Computed values

With transition-state theory on r²SCAN+rVV10, we obtain for MoO2Cl2 adsorbed on bare Pt(111) surface (1.07 nm² surface unit cell, gas-phase pressure of 10 Pa) (remark: its electronic state is in doubt; the adsorbed molecule has a nearly broken bond) a log10 of the equilibrium fractional coverage by the intact molecule at 250 °C, ignoring reactions of 0.0. Calculations on an Au(100) substrate with a pseudomorphic Fe coating with RPBE (remark: the same calculation in r2SCAN+rVV10 missed its lab check on wetting) yield a formation energy per atom of monolayer 1 relative to the unstrained bulk metal (negative = wetting) of 1.08 eV, a ΔE_f (ML 2) per atom vs. unstrained bulk metal of -0.12 eV, a ΔE_f (ML 3) per atom vs. unstrained bulk metal of 0.00 eV, a change in surface energy on adding the first monolayer, relative to the bulk metal of 1.96 J/m2, a per-atom atomization energy of the first adsorbed monolayer, to free atoms and the bare substrate of 3.19 eV and a burial energy per atom of the first monolayer, below the substrate's top layer of -0.90 eV. With HSE06 hybrid DFT, we obtain for Rh3InPbS2 [R-3m] (r2SCAN structure) an areal ballistic conductance for transport normal to the (0001) plane of 0.0694 ×10¹⁵ S/m², an areal ballistic conductance for transport normal to the (10-10) plane of 0.131 ×10¹⁵ S/m², an areal ballistic conductance for transport normal to the (11-20) plane of 0.130 ×10¹⁵ S/m² and an areal ballistic conductance for transport normal to the (10-11) plane of 0.127 ×10¹⁵ S/m². With r²SCAN + one-dimensional multiphonon theory with HSE06 coupling, we obtain for C on O's site in monoclinic HfO2 [P21/c] (on the O site with 4 Hf neighbours at a mean 2.20 Å, net spin 1 μB at charge -1 and 0 μB at charge -2) (remark: one charge is never the lowest (negative U); such values missed their lab check badly, and real capture can be far faster) a σ_n(T = 300 K) for direct multiphonon capture of an electron at a defect of charge -1 of 3.7e-22 cm². With scalar-relativistic LDA, we obtain for the nitrogen–niobium neutral-atom pair in isolation (lowest-energy electronic solution found, head-on encounter, energy as E_CM) (remark: not checked against measurements) a minimum internuclear distance at a collision energy of 1000 eV of 0.4167 Å and a minimum internuclear distance at a collision energy of 3000 eV of 0.2699 Å. With r2SCAN meta-GGA, we obtain for an O atom (bonded to 2 In and 2 Zn; 3.75 Å from the defect) at an O vacancy (charge 0; the missing O was bonded to 1 In, 1 Ga and 2 Zn; nearest metals Ga at 1.5 Å, In at 1.9 Å, Zn at 2.4 Å, Zn at 2.5 Å and Zn at 3.6 Å) in low-density a-InGaZnO4 (ρ = 5.24 g/cm³) (remark: such values missed their lab check; a learned potential made the glass) a ¹⁷O quadrupolar coupling constant C_Q of -1.61 MHz and an EFG asymmetry parameter η of 0.89. With scalar-relativistic r²SCAN, we obtain for the chlorine–nickel neutral-atom pair in isolation (lowest unrestricted SCF solution located) a ⟨S**2⟩ at r = 1.8 Å of 0.79. With DFT-LDA, we obtain for a (001)-oriented SrTiO3/SrHfO3 perovskite superlattice (1 and 1 cation planes in turn, stress-free, space group Pc, pseudocubic axes a ≤ b) (remark: the same calculation in r2SCAN+rVV10 missed its lab check; the cell is polar, so this may be a frozen ferroelectric's response; its symmetry isn't settled; omits the quantum motion that keeps real SrTiO3 non-polar) a polar soft-mode frequency ω_SM along a of -12 1/cm, a soft-mode frequency (E ∥ b) of -12 1/cm, a soft-mode wavenumber along c of 189 1/cm, a soft-mode fraction of the ionic dielectric tensor component ε_ion,aa of 0.36, a relative contribution of the soft mode to the lattice dielectric constant along b of 0.36 and a soft-mode share of the c-axis lattice permittivity of 0.55. Calculations on c-[C(C)CCHCHCH]* → CCHCHCHCC* on Rh(111) with rev-vdW-DF2 (remark: this method missed its lab check) yield a barrier height from the adsorbed reactant to the transition state of 0.73 eV. Calculations on one He atom in densified amorphous SiO2 (at one cell's bottleneck, in a ring of 8 Si and 8 O atoms, centred 1.93 Å from the nearest atom of the undisturbed glass, closest contact He to O 2.23 Å) with PBE0-D3(BJ) on r²SCAN+rVV10 geometries (remark: not checked against measurements; the glass is a bond-switching model) yield a bottleneck energy of the easiest permeation path through the glass, relative to the permeant in vacuum of 0.48 eV and a diffusion activation energy E_D (maximum along the most favourable pathway through the glass, measured from the most stable site) of 0.50 eV. Calculations on cyclo-C(CHCH2)CHCHCHCH adsorbed on Ru(10-11) with RPBE//rev-vdW-DF2 (remark: the same calculation in rev-vdW-DF2 missed its lab check) yield a reaction energy of formation from gaseous CH4 and gaseous H2 of 7.38 eV. With ωB97X-D3(BJ), we obtain for gaseous Ta(OEt)4 (name: tetraethoxotantalum) a net Hirshfeld charge on the Ta atom of 0.70 e, a least positive Hirshfeld charge on one ethoxo ligand of -0.19 e, a most positive Hirshfeld charge on one ethoxo ligand of -0.17 e, a Hirshfeld spin on Ta of 0.83 and a Hirshfeld spin population on each ethoxo ligand of 0.04.